θ-aluminum(III) oxide, O vacancy complexed with interstitial H, charge 0, spin 1/2, on the O site with 3 Al at a mean 1.79 Å, about Cs symmetry, nucleus: O with 4 Al at 1.80 to 1.99 Å, 1.8 Å from the atom with the most spin, mean of 2 alike | DD-PBE0 on HSE06 geometries (remark: this charge is never the stable one) | isotropic ¹⁷O hyperfine coupling a: -46.2 MHz | axial ¹⁷O hyperfine coupling b (A∥ = a + 2b): -5.38 MHz | quadrupole coupling eQVzz/h of ¹⁷O: -0.82 MHz | net spin on the atom (in its Voronoi cell): 0.041 electrons
hexagonal lanthanum sesquioxide, substitutional F on the O site complexed with substitutional Sr on the La site, charge +1, spin 1/2, on the O site with 6 La at a mean 2.73 Å, about C1 symmetry, nucleus: O with 5 La at 2.79 to 2.83 Å, 1 Sr at 2.83 Å and 6 O at 2.98 to 3.19 Å, with the most spin | HSE06 hybrid DFT (remark: a lower, rearranged state exists) | isotropic ¹⁷O hyperfine coupling a: -36.0 MHz | axial ¹⁷O hyperfine coupling b (A∥ = a + 2b): -122 MHz | quadrupole coupling eQVzz/h of ¹⁷O: -15.8 MHz | field-gradient asymmetry η: 0.02 | net spin on the atom (in its Voronoi cell): 0.865 electrons | net s spin on the atom (in its PAW sphere): 0.011 electrons
polar orthorhombic hafnium(IV) oxide (Pca2_1), substitutional La on the Hf site complexed with an O vacancy, charge 0, spin 1/2, on the O site with 3 Hf at a mean 2.10 Å, about C1 symmetry, nucleus: O with 3 Hf at 2.03 to 2.24 Å, 4.01 Å from the atom with the most spin | PBEsol on HSE06 geometries (remark: the electron may be partly the host's own) | isotropic ¹⁷O hyperfine coupling a: -6.07 MHz | axial ¹⁷O hyperfine coupling b (A∥ = a + 2b): -1.65 MHz | quadrupole coupling eQVzz/h of ¹⁷O: 1.62 MHz | net spin on the atom (in its Voronoi cell): 0.033 electrons
hafnium zirconate (HfZrO4) (Pc), substitutional Al on the Zr site complexed with substitutional La on the Hf site, polar orthorhombic phase, Hf and Zr in alternate (001) planes, charge -1, spin 1/2, about C1 symmetry, nucleus: O with 1 O at 2.11 Å, 1 Zr at 2.12 Å and 2 Hf at 2.13 to 2.17 Å, 2.11 Å from the atom with the most spin | DD-PBE0 on HSE06 geometries (remark: this charge is never the stable one) | isotropic ¹⁷O hyperfine coupling a: -68.1 MHz | axial ¹⁷O hyperfine coupling b (A∥ = a + 2b): -75.4 MHz | quadrupole coupling eQVzz/h of ¹⁷O: -6.50 MHz | net spin on the atom (in its Voronoi cell): 0.455 electrons
periclase (magnesium monoxide), substitutional N on the O site complexed with an O vacancy, charge +2, spin 1/2, about C2 symmetry, nucleus: O with 6 Mg at 2.06 to 2.18 Å, 2.89 Å from the atom with the most spin, mean of 2 alike | DD-PBE0 on HSE06 geometries | isotropic ¹⁷O hyperfine coupling a: -5.90 MHz | axial ¹⁷O hyperfine coupling b (A∥ = a + 2b): -4.16 MHz | quadrupole coupling eQVzz/h of ¹⁷O: -0.71 MHz | net spin on the atom (in its Voronoi cell): 0.021 electrons
beta-gallium sesquioxide, substitutional Ir on the Ga site, charge +2, spin 1, on the Ga site with 6 O at a mean 2.00 Å, about Cs symmetry, nucleus: O with 1 Ir at 1.93 Å and 3 Ga at 1.94 to 2.22 Å, 1.93 Å from the atom with the most spin | PBEsol on HSE06 geometries | isotropic ¹⁷O hyperfine coupling a: -1.75 MHz | axial ¹⁷O hyperfine coupling b (A∥ = a + 2b): 4.58 MHz | quadrupole coupling eQVzz/h of ¹⁷O: -3.53 MHz | net spin on the atom (in its Voronoi cell): 0.112 electrons
baddeleyite (zirconium(IV) oxide), substitutional Ni on the Zr site, charge +1, spin 1/2, about C1 symmetry, nucleus: O with 1 Ni at 1.87 Å and 3 Zr at 2.19 to 2.32 Å, 3.8 Å from the atom with the most spin | DD-PBE0 on HSE06 geometries (remark: a lower, rearranged state exists) | isotropic ¹⁷O hyperfine coupling a: 5.51 MHz | axial ¹⁷O hyperfine coupling b (A∥ = a + 2b): 2.49 MHz | quadrupole coupling eQVzz/h of ¹⁷O: -7.45 MHz | net spin on the atom (in its Voronoi cell): -0.015 electrons
α-quartz GeO2 (P3121), Al on Ge's site next to Si on Ge's site, charge 0, spin 1/2, about C1 symmetry, nucleus: O with 1 Si at 1.60 Å and 1 Al at 1.70 Å, 2.72 Å from the atom with the most spin | HSE06 hybrid DFT (remark: HSE06, which gave the structure, may spread the hole too far) | isotropic ¹⁷O hyperfine coupling a: -1.92 MHz | axial ¹⁷O hyperfine coupling b (A∥ = a + 2b): -6.91 MHz | quadrupole coupling eQVzz/h of ¹⁷O: -3.82 MHz | field-gradient asymmetry η: 0.43 | net spin on the atom (in its Voronoi cell): 0.038 electrons | net s spin on the atom (in its PAW sphere): 0.001 electrons
HfSiO4 (I41/amd), Al on Si's site next to interstitial H, charge +1, spin 1/2, about C1 symmetry, nucleus: O with 1 Al at 1.81 Å and 2 Hf at 2.20 to 2.33 Å, with the most spin | PBEsol on HSE06 geometries | isotropic ¹⁷O hyperfine coupling a: -18.7 MHz | axial ¹⁷O hyperfine coupling b (A∥ = a + 2b): -68.1 MHz | quadrupole coupling eQVzz/h of ¹⁷O: -6.49 MHz | net spin on the atom (in its Voronoi cell): 0.466 electrons
tetragonal SrTiO3 (I4/mcm), Ru on Ti's site, charge +1, spin 3/2, about C1 symmetry, nucleus: O with 1 Ru at 1.94 Å, 1 Ti at 2.01 Å and 2 Sr at 2.67 to 2.74 Å, 1.94 Å from the atom with the most spin | DD-PBE0 on HSE06 geometries (remark: some of the distortion may be the host's own) | isotropic ¹⁷O hyperfine coupling a: -1.95 MHz | axial ¹⁷O hyperfine coupling b (A∥ = a + 2b): 3.79 MHz | quadrupole coupling eQVzz/h of ¹⁷O: -4.06 MHz | net spin on the atom (in its Voronoi cell): 0.132 electrons
C-type yttrium sesquioxide, substitutional N on the O site complexed with an O vacancy, charge +2, spin 1/2, about C1 symmetry, nucleus: O with 4 Y at 2.24 to 2.34 Å, 3.23 Å from the atom with the most spin | DD-PBE0 on HSE06 geometries | isotropic ¹⁷O hyperfine coupling a: -1.73 MHz | axial ¹⁷O hyperfine coupling b (A∥ = a + 2b): -1.64 MHz | quadrupole coupling eQVzz/h of ¹⁷O: -0.62 MHz | net spin on the atom (in its Voronoi cell): 0.009 electrons
anatase TiO2 (I41/amd), Al on Ti's site next to N on O's site, charge +1, spin 1/2, about Cs symmetry, nucleus: O with 3 Ti at 1.92 to 1.99 Å, 3.68 Å from the atom with the most spin, mean of 2 alike | HSE06 hybrid DFT | isotropic ¹⁷O hyperfine coupling a: -2.11 MHz | axial ¹⁷O hyperfine coupling b (A∥ = a + 2b): -1.06 MHz | quadrupole coupling eQVzz/h of ¹⁷O: -1.21 MHz | field-gradient asymmetry η: 0.78 | net spin on the atom (in its Voronoi cell): 0.006 electrons | net p spin on the atom (in its PAW sphere): 0.004 electrons
rutile SnO2 (P42/mnm), Ni on Sn's site, charge -2, spin 1, about D2h symmetry, nucleus: O with 2 Sn at 2.01 Å and 1 Ni at 2.08 Å, 2.08 Å from the atom with the most spin, mean of 2 alike | DD-PBE0 on HSE06 geometries | isotropic ¹⁷O hyperfine coupling a: -27.7 MHz | axial ¹⁷O hyperfine coupling b (A∥ = a + 2b): -2.98 MHz | quadrupole coupling eQVzz/h of ¹⁷O: 6.49 MHz | net spin on the atom (in its Voronoi cell): 0.028 electrons
alpha-quartz SiO2 (P3221), Mg on Si's site next to interstitial K, charge 0, spin 1/2, about C1 symmetry, nucleus: O with 2 Si at 1.64 to 1.66 Å and 1 K at 2.77 Å, 5.01 Å from the atom with the most spin | HSE06 hybrid DFT (remark: HSE06, which gave the structure, may spread the hole too far) | isotropic ¹⁷O hyperfine coupling a: -7.21 MHz | axial ¹⁷O hyperfine coupling b (A∥ = a + 2b): -1.76 MHz | quadrupole coupling eQVzz/h of ¹⁷O: -5.68 MHz | field-gradient asymmetry η: 0.33 | net spin on the atom (in its Voronoi cell): 0.009 electrons | net s spin on the atom (in its PAW sphere): 0.001 electrons
indium gallium zinc oxide (InGaZnO4) (P2/m), substitutional Re on the Ga site, Ga and Zn ordered in rows, charge +2, spin 1, about Cs symmetry, nucleus: O with 1 Re at 1.86 Å, 1 Ga at 1.99 Å and 1 Zn at 2.11 Å, 1.86 Å from the atom with the most spin, mean of 2 alike | DD-PBE0 on HSE06 geometries | isotropic ¹⁷O hyperfine coupling a: -3.98 MHz | axial ¹⁷O hyperfine coupling b (A∥ = a + 2b): -9.35 MHz | quadrupole coupling eQVzz/h of ¹⁷O: 6.25 MHz | net spin on the atom (in its Voronoi cell): 0.105 electrons
wurtzite ZnO (P63mc), Cu on Zn's site next to Na on Zn's site, charge -1, spin 1/2, about Cs symmetry, nucleus: O with 1 Cu at 1.86 Å, 2 Zn at 1.92 Å and 1 Na at 2.22 Å, 1.86 Å from the atom with the most spin | PBEsol on HSE06 geometries | isotropic ¹⁷O hyperfine coupling a: -19.7 MHz | axial ¹⁷O hyperfine coupling b (A∥ = a + 2b): -24.9 MHz | quadrupole coupling eQVzz/h of ¹⁷O: 3.87 MHz | net spin on the atom (in its Voronoi cell): 0.158 electrons